Simulation summary

When a free-standing (-111) film of 6 cation layers cut from monoclinic (P21/c) ZrO2 (2×1 cell, bare, doped with 2 La for Zr and 1 O vacancy per 89 Å² cell, dopants in the middle layers) is calculated with r²SCAN on r²SCAN+rVV10 geometries (remark: not checked against measurements), the solution energy E_sol of La from hexagonal La2O3, with release of monoclinic ZrO2 is 1.032 eV per La and the absolute difference in vacuum-level step between the doped and undoped films is 0.33 eV.

When a substrate-free HfO2 film 6 cation layers thick, cut parallel to the (001) plane of the antipolar Pbca crystal (orientation referred to a 10.0 Å × 5.2 Å × 5.0 Å cell, uncovered faces, each 52 Å² cell containing 2 La in place of central-layer Hf plus 1 O vacancy) is calculated with PBEsol on r²SCAN+rVV10 geometries (remark: not checked against measurements), the solution energy E_sol of La from hexagonal La2O3, with release of monoclinic HfO2 is 0.559 eV per La and the absolute difference in vacuum-level step between the doped and undoped films is 0.08 eV.